[DFT-PBEsol] tetragonal Al3AuGa3La (P4mm): calculated band gap = 0.0 eV
[hybrid DFT (HSE06)] (010) monoclinic F3N2OSr6 surface (C2/m), t_film = 11.1 Å: calculated band gap = 0.0 eV
[r2SCAN+rVV10] orthorhombic bismuth telluride (Bi2Te3) (Pnma) (remark: doubtful): mean electron effective mass = 0.22 electron masses [experiment: Bi2Te3 (tetradymite, R-3m): electron mass = 0.58 m_e (density-of-states)]
[HISS] (110) tetragonal CoCuNi surface (P4mm), t_film = 3.5 Å: net magnetic moment = 1.0 μB per atom
[DFT (r2SCAN)] (110) tetragonal Cr4FeNb5 surface (P4/mmm), t_film = 8.6 Å: work function = 4.5 eV
[HSEsol] (010) orthorhombic ordered Hg0.5Zn0.5S surface (Pmc21), t_film = 20.7 Å: ionization potential = 6.3 eV
[DFT (r2SCAN)] monoclinic ordered Cd0.75Zn0.25Se0.75Te0.25 (Cm): formation energy = -0.7 eV per atom
[WC] (10-10) trigonal CaSn2Te3 surface (P-3m1), t_film = 15.4 Å: electron affinity = 4.1 eV
[DFT-PBEsol] rhombohedral ordered GeS0.4Se0.4Te0.2 (R3m) (remark: without LO-TO splitting): highest zone-center phonon frequency = 248 cm⁻¹
[hybrid DFT (HSE06)] (11-20) rhombohedral Rh4ScZnZr2 surface (R-3m), t_film = 11.2 Å (remark: doubtful: it includes the strain energy of another functional's geometry): surface energy = 1.8 J/m²
[DFT-PBEsol] tetragonal CaNiO3 (I4/mcm) (remark: doubtful): lowest optical phonon at the zone centre (negative if imaginary) = -73.09 cm⁻¹
[DFT-PBEsol] (001) orthorhombic CoCr surface (Pmma), t_film = 4.3 Å: work function = 4.6 eV